{"formula": "LuCm(PO4)2", "sg": "I-4m2", "xc": "r2SCAN", "electron density of states mass [m_e]": 32, "effective density of conduction states at 300 K [per cm³]": 4.6e+21, "distance to the next conduction band of its spin [eV]": 0.00, "distance to the conduction bottom of the other spin [eV]": 0.76, "hole mass [m_e]": 9.2, "hole density of states mass [m_e]": 9.0}
{"formula": "Ra2Pt3O8", "sg": "C2/m, monoclinic", "xc": "r2SCAN", "electron density of states mass [m_e]": 7.2, "effective density of conduction states at 300 K [per cm³]": 4.8e+20, "distance to the next conduction band [eV]": 0.25, "hole mass [m_e]": 2.0, "hole density of states mass [m_e]": 2.6, "effective density of valence states at 300 K [per cm³]": 1.1e+20}
{"formula": "BaCu2SiS4", "sg": "I222, orthorhombic", "xc": "r2SCAN", "electron density of states mass [m_e]": 0.47, "effective density of conduction states at 300 K [per cm³]": 8.2e+18, "distance to the next conduction band [eV]": 1.07, "hole mass [m_e]": 0.65, "hole density of states mass [m_e]": 0.66, "effective density of valence states at 300 K [per cm³]": 1.3e+19}
{"formula": "OsCl4", "sg": "Cmmm", "xc": "r2SCAN+rVV10", "electron density of states mass [m_e]": 4.3, "effective density of conduction states at 300 K [per cm³]": 2.2e+20, "distance to the next conduction band of its spin [eV]": 0.05, "hole mass [m_e]": 1.8, "hole density of states mass [m_e]": 7.2, "effective density of valence states at 300 K [per cm³]": 4.8e+20}
{"formula": "wurtzite MnO", "sg": "P63mc", "xc": "r2SCAN+U", "electron density of states mass [m_e]": 0.35, "effective density of conduction states at 300 K [per cm³]": 5.3e+18, "distance to the next conduction band of its spin [eV]": 2.97, "hole mass [m_e]": 2.5, "hole density of states mass [m_e]": 7.3, "effective density of valence states at 300 K [per cm³]": 5e+20}
{"formula": "LiPbAuSe2", "sg": "P2/c", "xc": "r2SCAN+rVV10", "electron density of states mass [m_e]": 0.34, "effective density of conduction states at 300 K [per cm³]": 5e+18, "distance to the next conduction band [eV]": 0.44, "hole mass [m_e]": 0.46, "hole density of states mass [m_e]": 0.50, "effective density of valence states at 300 K [per cm³]": 9e+18}
{"formula": "Fr2AgF6", "sg": "I4/mmm", "xc": "r2SCAN", "electron density of states mass [m_e]": 8.5, "effective density of conduction states at 300 K [per cm³]": 6.2e+20, "distance to the next conduction band of its spin [eV]": 0.35, "hole density of states mass [m_e]": 30, "effective density of valence states at 300 K [per cm³]": 4.1e+21, "distance to the next valence band of its spin [eV]": 0.99}
{"formula": "Cu2O(SeO4)", "sg": "C2/c, monoclinic", "xc": "r2SCAN", "electron density of states mass [m_e]": 1.7, "effective density of conduction states at 300 K [per cm³]": 5.6e+19, "distance to the next conduction band of its spin [eV]": 0.36, "hole mass [m_e]": 3.3, "hole density of states mass [m_e]": 3.4, "effective density of valence states at 300 K [per cm³]": 1.6e+20}
{"formula": "C14H11ClN2OS", "sg": "P-1, triclinic", "xc": "r2SCAN+rVV10", "electron density of states mass [m_e]": 5.9, "effective density of conduction states at 300 K [per cm³]": 3.6e+20, "distance to the next conduction band [eV]": 0.17, "hole mass [m_e]": 5.8, "hole density of states mass [m_e]": 9.5, "effective density of valence states at 300 K [per cm³]": 7.4e+20}
{"formula": "Sc2TiSe4", "sg": "C2/m, monoclinic", "xc": "r2SCAN", "electron density of states mass [m_e]": 2.4, "effective density of conduction states at 300 K [per cm³]": 9.1e+19, "distance to the next conduction band of its spin [eV]": 0.03, "hole mass [m_e]": 1.4, "hole density of states mass [m_e]": 1.7, "effective density of valence states at 300 K [per cm³]": 5.3e+19}
{"formula": "Cs4CrS4", "sg": "P42/nmc, tetragonal", "xc": "r2SCAN+rVV10", "electron density of states mass [m_e]": 5.8, "effective density of conduction states at 300 K [per cm³]": 3.5e+20, "distance to the next conduction band of its spin [eV]": 0.00, "hole mass [m_e]": 6.6, "hole density of states mass [m_e]": 5.0, "effective density of valence states at 300 K [per cm³]": 2.8e+20}
{"formula": "CaNpTiO6", "sg": "P-31c, trigonal", "xc": "r2SCAN", "electron density of states mass [m_e]": 19, "effective density of conduction states at 300 K [per cm³]": 2.1e+21, "distance to the next conduction band of its spin [eV]": 0.00, "distance to the conduction bottom of the other spin [eV]": 0.10, "hole density of states mass [m_e]": 29, "effective density of valence states at 300 K [per cm³]": 3.9e+21}
{"formula": "Cs2NaYSb2", "sg": "Ibam, orthorhombic", "xc": "r2SCAN+rVV10", "electron density of states mass [m_e]": 1.3, "effective density of conduction states at 300 K [per cm³]": 3.5e+19, "distance to the next conduction band [eV]": 0.09, "hole mass [m_e]": 1.1, "hole density of states mass [m_e]": 2.0, "effective density of valence states at 300 K [per cm³]": 7.1e+19}
{"formula": "K4MgU3O12", "sg": "Im-3m, cubic", "xc": "r2SCAN", "electron density of states mass [m_e]": 17, "effective density of conduction states at 300 K [per cm³]": 1.7e+21, "distance to the next conduction band [eV]": 0.00, "hole mass [m_e]": 16, "hole density of states mass [m_e]": 34, "effective density of valence states at 300 K [per cm³]": 5e+21}
{"formula": "C11H12F2O4", "sg": "C2", "xc": "r2SCAN+rVV10", "electron density of states mass [m_e]": 3.8, "effective density of conduction states at 300 K [per cm³]": 1.8e+20, "distance to the next conduction band [eV]": 0.17, "hole mass [m_e]": 4.3, "hole density of states mass [m_e]": 6.7, "effective density of valence states at 300 K [per cm³]": 4.4e+20}
{"formula": "CuF3", "sg": "R-3c, rhombohedral", "xc": "r2SCAN", "electron density of states mass [m_e]": 16, "effective density of conduction states at 300 K [per cm³]": 1.5e+21, "distance to the next conduction band of its spin [eV]": 0.00, "hole mass [m_e]": 10, "hole density of states mass [m_e]": 16, "effective density of valence states at 300 K [per cm³]": 1.6e+21}
{"formula": "TlSr2AtO6", "sg": "R3", "xc": "r2SCAN", "electron density of states mass [m_e]": 0.81, "effective density of conduction states at 300 K [per cm³]": 1.8e+19, "distance to the next conduction band [eV]": 2.91, "hole mass [m_e]": 0.99, "hole density of states mass [m_e]": 4.7, "effective density of valence states at 300 K [per cm³]": 2.6e+20}
{"formula": "CsLuMgSe3", "sg": "Cmcm, orthorhombic", "xc": "r2SCAN+rVV10", "electron density of states mass [m_e]": 0.69, "effective density of conduction states at 300 K [per cm³]": 1.4e+19, "distance to the next conduction band [eV]": 0.30, "hole mass [m_e]": 0.96, "hole density of states mass [m_e]": 1.6, "effective density of valence states at 300 K [per cm³]": 4.9e+19}
{"formula": "Ag2ZnBr2Cl2", "sg": "Pmn21, orthorhombic", "xc": "r2SCAN+rVV10", "electron density of states mass [m_e]": 0.33, "effective density of conduction states at 300 K [per cm³]": 4.9e+18, "distance to the next conduction band [eV]": 1.52, "hole mass [m_e]": 3.7, "hole density of states mass [m_e]": 4.2, "effective density of valence states at 300 K [per cm³]": 2.2e+20}
{"formula": "C20H28NiS6", "sg": "P-1, triclinic", "xc": "r2SCAN+rVV10", "electron density of states mass [m_e]": 4.1, "effective density of conduction states at 300 K [per cm³]": 2.1e+20, "distance to the next conduction band [eV]": 1.17, "hole mass [m_e]": 3.6, "hole density of states mass [m_e]": 5.3, "effective density of valence states at 300 K [per cm³]": 3.1e+20}
{"formula": "LaPd2F8", "sg": "C2/m, monoclinic", "xc": "r2SCAN", "electron density of states mass [m_e]": 20, "effective density of conduction states at 300 K [per cm³]": 2.2e+21, "distance to the next conduction band of its spin [eV]": 0.45, "hole mass [m_e]": 17, "hole density of states mass [m_e]": 18, "effective density of valence states at 300 K [per cm³]": 1.9e+21}
{"formula": "C4H21NO6", "sg": "P21/m, monoclinic", "xc": "r2SCAN+rVV10", "electron density of states mass [m_e]": 0.88, "effective density of conduction states at 300 K [per cm³]": 2.1e+19, "distance to the next conduction band [eV]": 1.26, "hole mass [m_e]": 7.5, "hole density of states mass [m_e]": 7.1, "effective density of valence states at 300 K [per cm³]": 4.8e+20}
{"formula": "Cs3LiPa2Se6", "sg": "C2/m, monoclinic", "xc": "r2SCAN+rVV10", "electron density of states mass [m_e]": 2.9, "effective density of conduction states at 300 K [per cm³]": 1.2e+20, "distance to the next conduction band of its spin [eV]": 0.05, "hole density of states mass [m_e]": 29, "effective density of valence states at 300 K [per cm³]": 3.9e+21, "distance to the next valence band of its spin [eV]": 1.85}
{"formula": "C18H30O24Zn3", "sg": "C2, monoclinic", "xc": "r2SCAN+rVV10", "electron density of states mass [m_e]": 9.8, "effective density of conduction states at 300 K [per cm³]": 7.8e+20, "distance to the next conduction band [eV]": 0.24, "hole mass [m_e]": 22, "hole density of states mass [m_e]": 16, "effective density of valence states at 300 K [per cm³]": 1.5e+21}
{"formula": "RbNbCl6", "sg": "C2/c, monoclinic", "xc": "r2SCAN+rVV10", "electron density of states mass [m_e]": 4.8, "effective density of conduction states at 300 K [per cm³]": 2.6e+20, "distance to the next conduction band [eV]": 0.00, "hole mass [m_e]": 6.5, "hole density of states mass [m_e]": 17, "effective density of valence states at 300 K [per cm³]": 1.8e+21}
{"formula": "CaAg2HgBr6", "sg": "R3, rhombohedral", "xc": "r2SCAN+rVV10", "electron density of states mass [m_e]": 0.37, "effective density of conduction states at 300 K [per cm³]": 5.6e+18, "distance to the next conduction band [eV]": 2.05, "hole mass [m_e]": 1.7, "hole density of states mass [m_e]": 4.9, "effective density of valence states at 300 K [per cm³]": 2.8e+20}
{"formula": "YScO3", "sg": "P63/mmc", "xc": "r2SCAN", "electron density of states mass [m_e]": 4.1, "effective density of conduction states at 300 K [per cm³]": 2.1e+20, "distance to the next conduction band [eV]": 0.00, "hole mass [m_e]": 1.5, "hole density of states mass [m_e]": 2.6, "effective density of valence states at 300 K [per cm³]": 1e+20}
{"formula": "Cs4Ru2OCl10", "sg": "Pbca", "xc": "r2SCAN+rVV10", "electron density of states mass [m_e]": 23, "effective density of conduction states at 300 K [per cm³]": 2.8e+21, "distance to the next conduction band [eV]": 0.00, "hole mass [m_e]": 17, "hole density of states mass [m_e]": 7.7, "effective density of valence states at 300 K [per cm³]": 5.3e+20}
{"formula": "CsLiBeH4", "sg": "P21/m, monoclinic", "xc": "r2SCAN", "electron density of states mass [m_e]": 2.3, "effective density of conduction states at 300 K [per cm³]": 8.8e+19, "distance to the next conduction band [eV]": 0.32, "hole mass [m_e]": 1.9, "hole density of states mass [m_e]": 3.7, "effective density of valence states at 300 K [per cm³]": 1.8e+20}
{"formula": "C8H18N2NiS2", "sg": "Pc, monoclinic", "xc": "r2SCAN+rVV10", "electron density of states mass [m_e]": 11, "effective density of conduction states at 300 K [per cm³]": 9e+20, "distance to the next conduction band [eV]": 0.00, "hole mass [m_e]": 31, "hole density of states mass [m_e]": 21, "effective density of valence states at 300 K [per cm³]": 2.4e+21}
{"formula": "C15H13ClN2O2S", "sg": "P-1, triclinic", "xc": "r2SCAN+rVV10", "electron density of states mass [m_e]": 5.2, "effective density of conduction states at 300 K [per cm³]": 3e+20, "distance to the next conduction band [eV]": 0.15, "hole mass [m_e]": 5.0, "hole density of states mass [m_e]": 5.9, "effective density of valence states at 300 K [per cm³]": 3.6e+20}
{"formula": "Bi2FeHfO6", "sg": "P21/c", "xc": "r2SCAN+U", "electron density of states mass [m_e]": 2.5, "effective density of conduction states at 300 K [per cm³]": 9.8e+19, "distance to the next conduction band of its spin [eV]": 0.00, "hole density of states mass [m_e]": 24, "effective density of valence states at 300 K [per cm³]": 2.9e+21, "distance to the next valence band of its spin [eV]": 0.00}